Calculated properties

Crystal & Symmetry & Case & Method & Remark & Result \\
\hline
trigonal Al$_3$GaAsSb$_3$ & P3m1 & +1% biaxial strain in the (10-10) plane & PBEsol & doubtful: the k-mesh, or the interpolation on it, may be too coarse & average DOS within approximately ±0.2 eV of the Fermi level 0.035 states/eV per atom \\
orthorhombic Zr$_5$C$_4$O & Immm & - & LDA & - & average DOS within approximately ±0.2 eV of the Fermi level 0.213 states/eV per atom \\
tetragonal FeCs$_3$S$_4$ & I4/mmm & - & SCAN+rVV10 & not the ground state & largest local magnetic moment (spin contribution) 3.134 μB \\
tetragonal CoAg$_8$ & I4/mmm & - & r2SCAN & not the ground state & lowest Γ-point phonon frequency excluding acoustic modes (imaginary reported as negative) 82.40 cm^-1 \\
tetragonal ZnIr$_2$Mn & P4/mmm & - & vdW-DF-cx & not the ground state & volume per atom 13 A^3/atom \\
tetragonal YMg$_4$Se$_5$ & I4/mmm & - & PET-OMAD-S (machine-learned potential) & - & formation energy from the elements -1.4 eV/atom \\
WPdTe3Se & P3m1 & - & PBEsol & - & average DOS within approximately ±0.2 eV of the Fermi level 0.439 states/eV per atom; arithmetic mean of the Voigt and Reuss shear moduli 17.17 GPa; VRH-averaged elastic modulus E 44.75 GPa; elastic stiffness coefficient c$_{11}$ 102.4 GPa; elastic stiffness coefficient c$_{12}$ 26.04 GPa; elastic stiffness coefficient c$_{13}$ 32.47 GPa \\
In2Ga2B4AsP7 & P1 & P1 order with 25% unlike pairs & GW (G₀W₀@HSE06) & - & calculated direct band gap 0.882 eV \\
triclinic TlC$_4$O$_2$F$_2$ & P$\bar{1}$ & +1.5% uniaxial strain along [010], other dimensions held & r2SCAN & - & electron effective mass m* 1.14 m_0 \\
orthorhombic SnZn$_2$GeAs$_4$ & Aem2 & - & PET-OMat-S (machine-learned potential) & - & formation energy from the elements -0.1 eV/atom \\
orthorhombic CuNi$_3$ & Pmmn & - & r2SCAN & - & formation energy from the elements 0.1 eV/atom \\
monoclinic PdFe$_3$ & P2/m & - & LDA (VWN) & - & net magnetic moment μ 2.1 μB per atom \\